Computed values

Calculations on LiRuO<sub>3</sub> in R-3c with PBEsol+DMFT yield a largest paramagnetic-state d-shell local moment at long times of 0.777 μ_B, a largest instantaneous d-shell magnetic moment of 1.842 μ_B and a mass enhancement m*/m of 1.779.
With PBEsol+DMFT, we obtain for Nb<sub>3</sub>Hf<sub>2</sub>VGeSi<sub>2</sub> in Amm2 a largest paramagnetic-state d-shell local moment at long times of 0.356 μ_B, a largest instantaneous d-shell magnetic moment of 1.874 μ_B and a mass enhancement m*/m of 1.154.
Calculations on a (001)-oriented surface of FeAs<sub>4</sub> in C2/m (9.3 Å slab) with PBEsol+DMFT yield a largest paramagnetic-state d-shell local moment at long times of 0.260 μ_B, a largest instantaneous d-shell magnetic moment of 1.673 μ_B and a mass enhancement m*/m of 1.235.
Calculations on a (100)-oriented surface of Ti<sub>8</sub>ZnSb<sub>2</sub> in C2/m (13.5 Å slab) with PBEsol+DMFT yield a largest paramagnetic-state d-shell local moment at long times of 0.450 μ_B, a largest instantaneous d-shell magnetic moment of 1.759 μ_B and a mass enhancement m*/m of 1.320.
With PBEsol+DMFT, we obtain for CuAl2-type iron digermanide a largest paramagnetic-state d-shell local moment at long times of 0.914 μ_B and a largest instantaneous d-shell magnetic moment of 1.890 μ_B.
Calculations on a (110)-oriented surface of RhCo in I4<sub>1</sub>/amd (5.1 Å slab) with PBEsol+DMFT yield a largest paramagnetic-state d-shell local moment at long times of 1.558 μ_B, a largest instantaneous d-shell magnetic moment of 1.900 μ_B and a mass enhancement m*/m of 3.202.
With PBEsol+DMFT, we obtain for Ti substituting for Lu in LuFe2 in P63/mmc (25% Ti) a largest paramagnetic-state d-shell local moment at long times of 0.949 μ_B and a largest instantaneous d-shell magnetic moment of 2.009 μ_B.
With PBEsol+DMFT, we obtain for a (001)-oriented surface of Co<sub>8</sub>Al in I4/mmm (3.5 Å slab) a largest paramagnetic-state d-shell local moment at long times of 1.393 μ_B, a largest instantaneous d-shell magnetic moment of 1.795 μ_B and a mass enhancement m*/m of 5.355.
With PBEsol+DMFT, we obtain for a (10-10)-oriented surface of Hf<sub>2</sub>CrB<sub>6</sub> in P6/mmm (9.2 Å slab) a largest paramagnetic-state d-shell local moment at long times of 0.925 μ_B, a largest instantaneous d-shell magnetic moment of 2.108 μ_B and a mass enhancement m*/m of 2.518.
With PBEsol+DMFT, we obtain for Mn<sub>2</sub>Pd<sub>3</sub>Ag<sub>4</sub>Au<sub>2</sub> in C2/m a largest paramagnetic-state d-shell local moment at long times of 3.959 μ_B and a largest instantaneous d-shell magnetic moment of 4.036 μ_B.
Calculations on the (100) surface of Pd4AgSn in C2/m (4.2 Å film) with PBEsol+DMFT yield a largest paramagnetic-state d-shell local moment at long times of 0.020 μ_B, a largest instantaneous d-shell magnetic moment of 0.599 μ_B and a mass enhancement m*/m of 1.027.
Calculations on the Ir<sub>Ti</sub> defect in ilmenite nickel titanate in R-3 (on 1 of 8 sublattice sites) with PBEsol+DMFT (remark: not the ground state) yield a largest paramagnetic-state d-shell local moment at long times of 1.844 μ_B and a largest instantaneous d-shell magnetic moment of 1.891 μ_B.
With PBEsol+DMFT, we obtain for vanadium substituting for Cd in rock salt cadmium sulfide in Fm-3m (12.5% V-doped) a largest paramagnetic-state d-shell local moment at long times of 3.028 μ_B and a largest instantaneous d-shell magnetic moment of 3.135 μ_B.
With PBEsol+DMFT, we obtain for the Au<sub>Ni</sub> defect (next to 2 Ni and 10 Pt) in Pt<sub>13</sub>Ni<sub>3</sub> in Amm2 (on 1 of 6 sublattice sites) a largest paramagnetic-state d-shell local moment at long times of 0.518 μ_B and a largest instantaneous d-shell magnetic moment of 1.065 μ_B.
Calculations on the Bi<sub>Mn</sub> defect (12-fold site) in tetramanganese nitride in Pm-3m (3.12% Bi-doped) with PBEsol+DMFT yield a largest paramagnetic-state d-shell local moment at long times of 3.082 μ_B and a largest instantaneous d-shell magnetic moment of 3.402 μ_B.
Calculations on a (010)-oriented surface of ferrous pyrophosphate in C2/m (12.0 Å slab) with PBEsol+DMFT yield a largest paramagnetic-state d-shell local moment at long times of 3.887 μ_B and a largest instantaneous d-shell magnetic moment of 3.902 μ_B.
Calculations on TiVO4 in I41md with PBEsol+DMFT yield a largest paramagnetic-state d-shell local moment at long times of 0.757 μ_B, a largest instantaneous d-shell magnetic moment of 1.578 μ_B and a mass enhancement m*/m of 2.209.
With PBEsol+DMFT, we obtain for the Zn<sub>Ga</sub> defect (14-fold site) in ScRuGa<sub>3</sub> in Pm-3m (on 1 of 18 sublattice sites) a largest paramagnetic-state d-shell local moment at long times of 0.079 μ_B and a largest instantaneous d-shell magnetic moment of 1.458 μ_B.
With PBEsol+DMFT, we obtain for the Pb<sub>In</sub> defect in NbMn<sub>4</sub>In in F-43m (on 1 of 4 sublattice sites) a largest paramagnetic-state d-shell local moment at long times of 1.015 μ_B and a largest instantaneous d-shell magnetic moment of 2.239 μ_B.
Calculations on Ni<sub>2</sub>AuSn<sub>2</sub>Sb<sub>2</sub> in R-3m with PBEsol+DMFT yield a largest paramagnetic-state d-shell local moment at long times of 0.056 μ_B, a largest instantaneous d-shell magnetic moment of 0.959 μ_B and a mass enhancement m*/m of 1.129.
With PBEsol+DMFT, we obtain for the N<sub>Ga</sub> defect (3-fold site) in iron trigallide in P4<sub>2</sub>/mnm (on 1 of 24 sublattice sites) a largest paramagnetic-state d-shell local moment at long times of 0.398 μ_B and a largest instantaneous d-shell magnetic moment of 1.748 μ_B.
With PBEsol+DMFT, we obtain for the Cr<sub>Mn</sub> defect (site 2 of 2) in Mn<sub>6</sub>GaGe in P-6m2 (on 1 of 18 sublattice sites) a largest paramagnetic-state d-shell local moment at long times of 2.086 μ_B and a largest instantaneous d-shell magnetic moment of 2.687 μ_B.
Calculations on elpasolite K<sub>2</sub>NaCuF<sub>6</sub> with PBEsol+DMFT yield a largest paramagnetic-state d-shell local moment at long times of 1.792 μ_B and a largest instantaneous d-shell magnetic moment of 1.840 μ_B.
With PBEsol+DMFT, we obtain for a (100)-oriented surface of MoFePtNi in I-4m2 (5.4 Å slab) a largest paramagnetic-state d-shell local moment at long times of 2.686 μ_B and a largest instantaneous d-shell magnetic moment of 2.849 μ_B.
With PBEsol+DMFT, we obtain for the (100) surface of TiWO3 in C2/m (10.4 Å film) a largest paramagnetic-state d-shell local moment at long times of 0.405 μ_B, a largest instantaneous d-shell magnetic moment of 1.418 μ_B and a mass enhancement m*/m of 1.328.
Calculations on Hf2Zr2Ni3As8 in P-4m2 with PBEsol+DMFT yield a largest paramagnetic-state d-shell local moment at long times of 0.045 μ_B and a largest instantaneous d-shell magnetic moment of 0.970 μ_B.
With PBEsol+DMFT, we obtain for AgTl<sub>2</sub>CrCl<sub>6</sub> in C2/m a largest paramagnetic-state d-shell local moment at long times of 3.102 μ_B and a largest instantaneous d-shell magnetic moment of 3.262 μ_B.
Calculations on Mo<sub>2</sub>Co<sub>3</sub>Pt<sub>4</sub> in C2/m with PBEsol+DMFT yield a largest paramagnetic-state d-shell local moment at long times of 0.826 μ_B, a largest instantaneous d-shell magnetic moment of 1.788 μ_B and a mass enhancement m*/m of 1.776.
With PBEsol+DMFT, we obtain for RuNi<sub>4</sub> in Immm a largest paramagnetic-state d-shell local moment at long times of 0.233 μ_B, a largest instantaneous d-shell magnetic moment of 1.566 μ_B and a mass enhancement m*/m of 1.742.
With PBEsol+DMFT, we obtain for the B<sub>Li</sub> defect in ilmenite lithium niobate (12.5% B-doped) a largest paramagnetic-state d-shell local moment at long times of 0.742 μ_B and a largest instantaneous d-shell magnetic moment of 1.554 μ_B.
Calculations on Pd substituting for Pt (site 3 of 3) in Co3Pt5 in P4/mmm (20% Pd) with PBEsol+DMFT yield a largest paramagnetic-state d-shell local moment at long times of 1.686 μ_B and a largest instantaneous d-shell magnetic moment of 1.929 μ_B.
With PBEsol+DMFT, we obtain for a two-dimensional crystal of CoI<sub>3</sub> in C2/m (layer count 1) a largest paramagnetic-state d-shell local moment at long times of 0.030 μ_B and a largest instantaneous d-shell magnetic moment of 1.285 μ_B.